First-principles data

Compound & Space group & Functional & Result \\
\hline
YSc2In3Te6 & C2/m & r2SCAN+rVV10 & Sc–Te nearest-neighbor distance 2.95 Å; Y–Te nearest-neighbor distance 3.05 Å; In–Te nearest-neighbor distance 3.29 Å \\
MnGeAsO & P4/nmm & r2SCAN+rVV10 & Ge–O nearest-neighbor distance 2.08 Å; Mn–As nearest-neighbor distance 2.45 Å \\
La3Au7Ga4 & C2/m & r²SCAN & Au–Ga nearest-neighbor distance 2.59 Å; La–Au nearest-neighbor distance 3.15 Å; La–Ga nearest-neighbor distance 3.17 Å \\
BaAg2ZnF6 & P21/c & r²SCAN & Zn–F nearest-neighbor distance 1.97 Å; Ag–F nearest-neighbor distance 2.35 Å; Ba–F nearest-neighbor distance 2.52 Å \\